scalar-relativistic PBE0 run on an isolated pair of neutral C and Zr atoms, lowest electronic state found, head-on collision, by centre-of-mass energy (remark: not checked against measurements) finished: minimum interatomic separation R_min in a collision at 1 eV = 1.319 Å, minimum interatomic separation R_min in a collision at 3 eV = 1.275 Å, minimum interatomic separation R_min in a collision at 10 eV = 1.173 Å, minimum interatomic separation R_min in a collision at 30 eV = 1.023 Å, minimum interatomic separation R_min in a collision at 100 eV = 0.812 Å, minimum interatomic separation R_min in a collision at 300 eV = 0.604 Å
scalar-relativistic PBE0 run on isolated neutral Y–Bi atom pair, head-on approach along the lowest potential curve found, at the stated c.m. energy (remark: not checked against measurements; lacks spin-orbit coupling, which matters here) finished: minimum interatomic separation R_min in a collision at 1 eV = 2.174 Å, minimum interatomic separation R_min in a collision at 3 eV = 2.072 Å, minimum interatomic separation R_min in a collision at 10 eV = 1.865 Å, minimum interatomic separation R_min in a collision at 30 eV = 1.599 Å, minimum interatomic separation R_min in a collision at 100 eV = 1.276 Å
scalar-relativistic CCSD(T) run on isolated neutral Zn–Pb atom pair, head-on approach along the lowest potential curve found, at the stated c.m. energy (remark: not checked against measurements; lacks spin-orbit coupling, which matters here) finished: minimum interatomic separation R_min in a collision at 1 eV = 2.104 Å, minimum interatomic separation R_min in a collision at 3 eV = 1.930 Å, minimum interatomic separation R_min in a collision at 10 eV = 1.680 Å, minimum interatomic separation R_min in a collision at 30 eV = 1.431 Å, minimum interatomic separation R_min in a collision at 100 eV = 1.160 Å
scalar-relativistic Hartree-Fock run on Hg + Hg system (two neutral atoms in free space), head-on approach along the lowest potential curve found, at the stated c.m. energy (remark: not checked against measurements) finished: minimum interatomic separation R_min in a collision at 1000 eV = 0.805 Å, minimum interatomic separation R_min in a collision at 3000 eV = 0.603 Å
scalar-relativistic ωB97M-V run on isolated neutral Sc–Ag atom pair, head-on approach along the lowest potential curve found, at the stated c.m. energy (remark: not checked against measurements) finished: minimum interatomic separation R_min in a collision at 1000 eV = 0.596 Å, minimum interatomic separation R_min in a collision at 3000 eV = 0.4079 Å
scalar-relativistic PBE0 run on an isolated pair of neutral Ga atoms, lowest electronic state found, head-on collision, by centre-of-mass energy (remark: not checked against measurements) finished: minimum interatomic separation R_min in a collision at 1 eV = 1.849 Å, minimum interatomic separation R_min in a collision at 3 eV = 1.721 Å, minimum interatomic separation R_min in a collision at 10 eV = 1.502 Å, minimum interatomic separation R_min in a collision at 30 eV = 1.262 Å, minimum interatomic separation R_min in a collision at 100 eV = 1.005 Å, minimum interatomic separation R_min in a collision at 300 eV = 0.795 Å
scalar-relativistic CCSD(T) run on isolated neutral K–Ga atom pair, head-on approach along the lowest potential curve found, at the stated c.m. energy (remark: not checked against measurements) finished: minimum interatomic separation R_min in a collision at 1 eV = 2.291 Å, minimum interatomic separation R_min in a collision at 3 eV = 1.994 Å, minimum interatomic separation R_min in a collision at 10 eV = 1.621 Å, minimum interatomic separation R_min in a collision at 30 eV = 1.306 Å, minimum interatomic separation R_min in a collision at 100 eV = 0.992 Å, minimum interatomic separation R_min in a collision at 300 eV = 0.731 Å
scalar-relativistic LDA run on isolated neutral F–Mn atom pair, head-on approach along the lowest potential curve found, at the stated c.m. energy (remark: not checked against measurements) finished: minimum interatomic separation R_min in a collision at 1000 eV = 0.3888 Å, minimum interatomic separation R_min in a collision at 3000 eV = 0.2421 Å
scalar-relativistic CCSD(T) run on isolated neutral H–Sc atom pair, head-on approach along the lowest potential curve found, at the stated c.m. energy (remark: not checked against measurements) finished: minimum interatomic separation R_min in a collision at 1000 eV = 0.1379 Å, minimum interatomic separation R_min in a collision at 3000 eV = 0.0658 Å
scalar-relativistic LDA run on isolated neutral Si–Sb atom pair, head-on approach along the lowest potential curve found, at the stated c.m. energy (remark: not checked against measurements) finished: minimum interatomic separation R_min in a collision at 1 eV = 1.752 Å, minimum interatomic separation R_min in a collision at 3 eV = 1.687 Å, minimum interatomic separation R_min in a collision at 10 eV = 1.537 Å, minimum interatomic separation R_min in a collision at 30 eV = 1.317 Å, minimum interatomic separation R_min in a collision at 100 eV = 1.029 Å, minimum interatomic separation R_min in a collision at 300 eV = 0.793 Å
scalar-relativistic r²SCAN run on isolated neutral Fe–Tc atom pair, head-on approach along the lowest potential curve found, at the stated c.m. energy (remark: not checked against measurements) finished: minimum interatomic separation R_min in a collision at 300 eV = 0.796 Å, minimum interatomic separation R_min in a collision at 1000 eV = 0.598 Å, minimum interatomic separation R_min in a collision at 3000 eV = 0.4186 Å
scalar-relativistic r²SCAN run on isolated neutral In–Pb atom pair, head-on approach along the lowest potential curve found, at the stated c.m. energy (remark: not checked against measurements; lacks spin-orbit coupling, which matters here) finished: minimum interatomic separation R_min in a collision at 1 eV = 2.162 Å, minimum interatomic separation R_min in a collision at 3 eV = 2.033 Å, minimum interatomic separation R_min in a collision at 10 eV = 1.810 Å, minimum interatomic separation R_min in a collision at 30 eV = 1.565 Å, minimum interatomic separation R_min in a collision at 100 eV = 1.286 Å
scalar-relativistic r²SCAN run on isolated neutral He–Ge atom pair, head-on approach along the lowest potential curve found, at the stated c.m. energy (remark: not checked against measurements) finished: minimum interatomic separation R_min in a collision at 1000 eV = 0.2293 Å, minimum interatomic separation R_min in a collision at 3000 eV = 0.1299 Å
scalar-relativistic CCSD(T) run on an isolated pair of neutral V and Xe atoms, lowest electronic state found, head-on collision, by centre-of-mass energy (remark: not checked against measurements) finished: minimum interatomic separation R_min in a collision at 1 eV = 2.419 Å, minimum interatomic separation R_min in a collision at 3 eV = 2.104 Å, minimum interatomic separation R_min in a collision at 10 eV = 1.778 Å, minimum interatomic separation R_min in a collision at 30 eV = 1.474 Å, minimum interatomic separation R_min in a collision at 100 eV = 1.151 Å, minimum interatomic separation R_min in a collision at 300 eV = 0.879 Å
scalar-relativistic MP2 run on isolated neutral Ni–Se atom pair, head-on approach along the lowest potential curve found, at the stated c.m. energy (remark: not checked against measurements; less sure, as one determinant describes the pair poorly) finished: minimum interatomic separation R_min in a collision at 1 eV = 1.628 Å
scalar-relativistic MP2 run on isolated neutral Rb–La atom pair, head-on approach along the lowest potential curve found, at the stated c.m. energy (remark: not checked against measurements) finished: minimum interatomic separation R_min in a collision at 1 eV = 2.640 Å, minimum interatomic separation R_min in a collision at 3 eV = 2.310 Å, minimum interatomic separation R_min in a collision at 10 eV = 1.971 Å, minimum interatomic separation R_min in a collision at 30 eV = 1.631 Å, minimum interatomic separation R_min in a collision at 100 eV = 1.275 Å, minimum interatomic separation R_min in a collision at 300 eV = 0.970 Å